Simulation summary

Task: estimate the OFR2 result for C15 NbCo2 (space group Fd-3m).
Answer: computed VBM–CBM gap 0.00 eV
When it is measured, the band gap is 0 eV (MgCu2 type, a metal, no gap).

Task: estimate the HSEsol result for SrYAg2 (space group P4/mmm).
Answer: computed VBM–CBM gap 0.00 eV

Q: What does DFT (LDA) give for tetragonal zirconium(IV) oxide?
A: The computed VBM–CBM gap is 3.94 eV.
In experiments on ZrO2 (P42/nmc), the band gap is 5.8 eV (tetragonal).

Task: estimate the DFT-r2SCAN result for Sr$_2$CaSnTe$_2$Se$_2$ (space group #10) (+1.2% [001]/[010] shear strain).
Answer: computed VBM–CBM gap 2.00 eV